r2SCAN+rVV10 gives an F atom (in CF2; bonded to C; one of 2 alike) of reacted CF2 (inserted into a surface Si-Si bond) on Si(100)-(2×1), with one F on each dimer atom (coverage 0.85 per nm²) (remark: other products may be lower) a F-C bond distance of 1.39 Å and a height above the topmost non-hydrogen atom of the adsorbate-free surface of 0.3 Å.

r2SCAN+rVV10 gives an F atom (in C5HF6O2, which has no bond to the surface; bonded to C; one of 6 alike) of reacted hexafluoroacetylacetone (enol) (split into C5HF6O2 (with no bond to the surface) and H (on O)) on GaN(0001) with 0.75 ML OH and 0.25 ML H₂O together capping every top Ga atom (coverage 0.95 per nm²) (remark: the slab has an unscreened polarization field; the surface is metastable, as it has a lower form; other products may be lower) a F-C bond distance of 1.34 Å and a height above the topmost non-hydrogen atom of the adsorbate-free surface of 3.3 Å.

r2SCAN+rVV10 gives an F atom (in C5HF6O2; bonded to C, and to Hf of the surface) of reacted hexafluoroacetylacetone (enol) (split into C5HF6O2 (on Hf and O) and H (on O)) on bare monoclinic HfO2(001) (coverage 0.95 per nm²) (remark: the surface is metastable, as it has a lower form; other products may be lower) a F-C bond distance of 1.41 Å, a F(adsorbate)-Hf(surface) bond distance of 2.43 Å and a height above the topmost non-hydrogen atom of the adsorbate-free surface of 0.7 Å.

r2SCAN+rVV10 predicts that an F atom (bonded to C; one of 6 alike) of intact adsorbed hexafluoroacetylacetone (enol) on clean InP(110) surface (coverage 0.68 per nm²) has a F-C bond distance of 1.33 Å and a height above the topmost non-hydrogen atom of the adsorbate-free surface of 3.0 Å.

PBEsol at r2SCAN's lattice gives substitutional fluorine (F_{C}) in cubic diamond (carbon) (charge -1, C3v symmetry) a fluorine–carbon bond distance in the defect center of 1.340 Å.